First-principles data

At the hybrid DFT (HSE06) level, Al4 Ca2 Ga3 Pd1 (space group P$\bar{4}$m2) shows an elastic tensor component C$_{33}$ of 133.6 GPa, an elastic tensor component C$_{44}$ of 29.91 GPa, a ν (Hill average) of 0.311, a v$_{L}$ (polycrystal) of 5.060 km/s, a speed of sound (shear waves, polycrystal) of 2.651 km/s and a Debye temperature from elastic constants of 327.0 K. According to DFT (r2SCAN), Al5 As4 Bi3 Ga2 (space group R3m) (constrained to the Ga$_{2}$Al$_{5}$P$_{4}$Bi$_{3}$ lattice) has an elastic tensor component C$_{33}$ of 144.1 GPa, an elastic tensor component C$_{44}$ of 28.86 GPa, a ν (Hill average) of 0.302, a v$_{L}$ (polycrystal) of 4.622 km/s, a speed of sound (shear waves, polycrystal) of 2.462 km/s and a Debye temperature from elastic constants of 280.2 K. According to DFT (r2SCAN), Ru1 Si2 Zr6 (space group P$\bar{6}$2m) has an elastic tensor component C$_{33}$ of 138.2 GPa, an elastic tensor component C$_{44}$ of 67.83 GPa, a ν (Hill average) of 0.341, a v$_{L}$ (polycrystal) of 5.332 km/s, a speed of sound (shear waves, polycrystal) of 2.620 km/s and a Debye temperature from elastic constants of 324.3 K. According to DFT (r2SCAN), Ti6CuP2 (space group P-62m) has an elastic tensor component C$_{33}$ of 225.5 GPa, an elastic tensor component C$_{44}$ of 104.6 GPa, a ν (Hill average) of 0.249, a v$_{L}$ (polycrystal) of 7.409 km/s, a speed of sound (shear waves, polycrystal) of 4.285 km/s and a Debye temperature from elastic constants of 574.8 K. At the DFT (r2SCAN) level, Na2MgSnS4 (space group I-42m) shows an elastic tensor component C$_{33}$ of 117.1 GPa, an elastic tensor component C$_{44}$ of 7.13 GPa, a ν (Hill average) of 0.335, a v$_{L}$ (polycrystal) of 4.006 km/s, a speed of sound (shear waves, polycrystal) of 1.996 km/s and a Debye temperature from elastic constants of 238.6 K. At the DFT (r2SCAN) level, Mo3 Nb1 Zr2 (space group R$\bar{3}$m) shows an elastic tensor component C$_{33}$ of 268.0 GPa, an elastic tensor component C$_{44}$ of 52.93 GPa, a ν (Hill average) of 0.353, a v$_{L}$ (polycrystal) of 5.596 km/s, a speed of sound (shear waves, polycrystal) of 2.670 km/s and a Debye temperature from elastic constants of 336.8 K. At the DFT (PBEsol) level, La2PdNiSn2 (space group P-6m2) shows an elastic tensor component C$_{33}$ of 62.31 GPa, an elastic tensor component C$_{44}$ of 43.63 GPa, a ν (Hill average) of 0.324, a v$_{L}$ (polycrystal) of 3.781 km/s, a speed of sound (shear waves, polycrystal) of 1.931 km/s and a Debye temperature from elastic constants of 225.2 K. At the DFT (r2SCAN) level, thallium antimony ditelluride (space group R3m) shows an elastic tensor component C$_{33}$ of 46.97 GPa, an elastic tensor component C$_{44}$ of 16.17 GPa, a ν (Hill average) of 0.277, a v$_{L}$ (polycrystal) of 2.692 km/s, a speed of sound (shear waves, polycrystal) of 1.496 km/s and a Debye temperature from elastic constants of 152.1 K. According to DFT (r2SCAN), HfTiN (space group P4/nmm) has an elastic tensor component C$_{33}$ of 284.6 GPa, an elastic tensor component C$_{44}$ of 130.2 GPa, a ν (Hill average) of 0.249, a v$_{L}$ (polycrystal) of 6.066 km/s, a speed of sound (shear waves, polycrystal) of 3.504 km/s and a Debye temperature from elastic constants of 484.7 K. At the GAM level, Ac1 H1 O1 (space group R$\bar{3}$m) shows an elastic tensor component C$_{33}$ of 108.9 GPa, an elastic tensor component C$_{44}$ of 33.33 GPa, a ν (Hill average) of 0.270, a v$_{L}$ (polycrystal) of 4.037 km/s, a speed of sound (shear waves, polycrystal) of 2.267 km/s and a Debye temperature from elastic constants of 285.4 K. According to rev-vdW-DF2, Br6 Na2 Pd1 (space group R$\bar{3}$) has an elastic tensor component C$_{33}$ of 21.25 GPa, an elastic tensor component C$_{44}$ of 9.41 GPa and a ν (Hill average) of 0.294. At the DFT (PBEsol) level, In1 Ti1 Zn1 (space group P6$_{3}$/mmc) shows an elastic tensor component C$_{33}$ of 186.5 GPa, an elastic tensor component C$_{44}$ of 72.59 GPa, a ν (Hill average) of 0.255, a v$_{L}$ (polycrystal) of 5.086 km/s, a speed of sound (shear waves, polycrystal) of 2.916 km/s and a Debye temperature from elastic constants of 374.0 K.